Calculated properties

a single Ni atom adsorbed on a free-standing 2H-WS2 monolayer at +4% biaxial strain was studied in rev-vdW-DF2 (remark: not checked against measurements), where its binding energy of the free neutral atom to the sheet (positive if bound) equals 3.31 eV.

a single Au atom adsorbed on a free-standing 2H-WSe2 monolayer at +2% biaxial strain was studied in r2SCAN+rVV10 (remark: not checked against measurements), where its binding energy of the free neutral atom to the sheet (positive if bound) equals 0.96 eV.

Within HSE06, isolated Cr adatom on an unsupported InSe monolayer (remark: not checked against measurements) is found to have a binding energy of the free neutral atom to the sheet (positive if bound) of 0.97 eV.